DFT results

compound  system  functional  remark  result
self-trapped-hole peroxide state (q = +2) in amorphous InGaZnO₄ quenched at 3 K/ps  on atoms within a few Å of an O site at the top of the valence band, originally bonded to Ga at 1.80 Å, Zn at 1.91 Å, Zn at 1.98 Å  HISS  a learned potential made the glass; not checked against measurements, and a related check on crystals missed; one site in one model  transition level ε(2+/0) measured down from the CBM 2.33 eV; transition level ε(2+/0) measured from the VBM 1.23 eV
amorphous SiO₂ with 4.1×10¹⁴ OH/cm²  reaction [C2H3O2]* + Mo(NtBu)2(NMe2)2 → NMe2* + [C2H3O2]Mo(NtBu)2(NMe2) (Mo(NtBu)2(NMe2)2 = bis(tert-butylimido)bis(dimethylamido)molybdenum) at a full inhibitor layer of acetic acid (bound by AcOH + OH* → C2H3O2* + H2O; 3.4 per nm²), 1.45 nm² cell, gas at 10 Pa  transition-state theory on optB88-vdW//r2SCAN+rVV10  not checked against measurements; from a constrained structure, not a true saddle; one patch of a glass that a learned potential made; the slab has a lower form; with estimated vibrations  log₁₀ of the net reaction rate per surface site (s⁻¹) at 150 °C, side reactions ignored -6.0; log₁₀ of the net reaction rate per surface site (s⁻¹) at 250 °C, side reactions ignored -5.7; log₁₀ of the net reaction rate per surface site (s⁻¹) at 350 °C, side reactions ignored -5.5
butanal adsorbed on Ru(0001), with a quarter layer of O in hcp hollows (2×2)  coverage 0.99 per nm², intact  r2SCAN+rVV10  -  shortest O(adsorbate)-Ru(surface) bond length 2.13 angstrom; shortest C(adsorbate)-Ru(surface) bond length 2.14 angstrom; shortest H(adsorbate)-Ru(surface) bond length 1.93 angstrom; largest Δr(C–O) upon adsorption 0.195 angstrom; largest Δr(C–H) upon adsorption 0.046 angstrom; maximum change in C–C bond length upon adsorption 0.019 angstrom
clean amorphous HfO₂ surface  reaction Hf* + CH3OH(g) → Hf(OCH3)* + H* (on O) at a top Hf atom (originally bonded to 5 O), 1.19 nm² cell  r2SCAN+rVV10  not checked against measurements; one patch of a glass that a learned potential made  energy change on ligand uptake -2.43 eV
antiparallel-stacked heterobilayer of ZrSe₂ atop GaSe with the stacking sequence AbbA BaC  sites lettered from the bottom, anions in capitals, strained to a common lattice  LDA  not checked against measurements  interlayer gap Δz between the interfacial atomic planes 3.070 angstrom; potential step (top vacuum minus bottom vacuum) -60.4 mV; interlayer shear frequency ω_S in the rigid-layer model 10.6 cm-1; ω_LBM (rigid layers) 29.6 cm-1
CO_ad → C_ad + O_ad on the (321) surface of Mo  -  harmonic transition-state theory on RPBE//rev-vdW-DF2  -  log10 k_fwd (s⁻¹) at 200 °C 6.2; log10 k_fwd (s⁻¹) at 300 °C 7.3; log10 k_fwd (s⁻¹) at 400 °C 8.1; lg(k_rev/s⁻¹) at 300 °C, site-normalised, unit coverages -2.8; common logarithm of the reaction probability per molecule striking the surface from the gas at 300 °C 0.0
adsorbate-free Si(100) with buckled Si-Si dimers in a p(2×2) arrangement  Cl atom (bonded to Si of the surface) of reacted SiH3Cl (split into SiH3 (on Si) and Cl (on Si)), coverage 0.85 per nm²  r2SCAN on r2SCAN+rVV10 geometries  other products may be lower  net Bader charge of the chlorine atom in the ground state -0.77 e; Bader charge of Cl with the core hole (hole charge included) -0.03 e; increase in the adsorbate's Bader electron population with the core hole (an overestimate of the charge transfer) -0.01